Computed values

Crystal, Space group, Method, Calculated band gap [eV]
C8H6S2, P2_1/c, SCC-DFTB+LJ (tight binding), 2.58